Calculated properties

trigonal As2 Ge2 Te5 (No. 156) was studied in rVV10, where its density of states within about 0.4 eV of the Fermi level equals 0.303 states/eV per atom and its energy relative to the P-3m1 order with 29% unlike pairs equals 6.700 meV/atom.
rhombohedral C4 Ge1 Sn5 (No. 160) was studied in rVV10, where its computed band gap equals 0.0 eV.
tetragonal N5 Sc4 Y1 (No. 139) (-1% axial strain in the [001] direction) was studied in LAK, where its computed smallest direct gap equals 0.606 eV.
Within r2SCAN, monoclinic N2 O1 Si1 Ti1 (No. 4) (under biaxial strain of +3% in the (001) plane) is found to have a volume of 14 Å³/atom.
trigonal Al2 Si2 Sr1 (No. 164) (under biaxial strain of -3% in the (0001) plane) was studied in PBE, where its strain normal to the (0001) plane equals 1.575 %.
monoclinic Al1 Ga1 Sb2 (No. 8) was studied in MACE-MPA-0+D3(BJ) (machine-learned potential) (remark: without LO-TO splitting), where its highest zone-center phonon equals 305 cm-1.
Within LDA, hexagonal Ge1 Sn1 (No. 186) (+2.4% axial strain along [0001] at fixed cross-section) (remark: without LO-TO splitting) is found to have a highest zone-center phonon of 236 cm-1.
Within PBE, cubic Nb6 Ni1 Zn1 (No. 200) is found to have a density of states within about 0.2 eV of the Fermi level of 1.452 states/eV per atom.